Formula, Symmetry, Case, Theory, Computed largest gap near EF [eV], Computed HOMO-LUMO energy gap ΔEHL [eV], observed
spinel CdIn2O4, Fd-3m, "Co substituting for In, 12.5% Co", HISS, 3.631, 3.631, -
CsHF, C2/m, "Cl_F center, 1 in every 8 substituted", PBEsol+D3, 4.906, 4.906, -
β-As2Te3, R-3m, "Cd substituting for As, 1 in 14", HSE06+D3(BJ), 0.697, 0.000, "undoped As2Te3 (amorphous): optical gap 0.83 eV (300 K, liquid quenched)"
Ca4MgTe5, R-3m, "neutral V_Te center (site 1 of 3), 30 atoms/cell", PBEsol, 1.073, 0.295, -